{"compound": "SiI₃(a) → SiI₂(a) + I(a) on the Si-terminated (110) face of Mo₅Si₃", "method": "rev-vdW-DF2", "remark": "the barrier may be too low, as DFT didn't follow the whole path; the saddle is mainly another motion than the bond's breaking", "d_TS(Si-I), breaking bond [Å]": 2.98, "ν_imag of the transition state (magnitude, slab frozen) [cm^-1]": 95, "total net Bader charge of the adsorbed species in the TS geometry [e]": -0.55, "ZPE correction to the forward barrier [eV]": -0.01}